Q: What does PW91 give for wurtzite ZnO in No. 186 (+2% uniaxial strain along [1-100], other dimensions held)?
A: The theoretical E_g is 0.89 eV.
When unstrained ZnO (hexagonal, P63mc) is measured, the band gap is 3.35 eV.

Task: estimate the HSE06@PBE result for a free-standing 2D crystal of Bi2S3 (+1.2% biaxial strain in its plane).
Answer: theoretical E_g 1.59 eV

Q: What does HSE06@PBE give for W3MoSe4Te4 in P3m1 (-3% biaxial strain in the (0001) plane, other dimensions held)?
A: The theoretical E_g is 0.89 eV.

Task: estimate the PBE result for Sr2IrPdO6 in I4/m (on the lattice of Sr2IrNiO6).
Answer: theoretical E_g 0.00 eV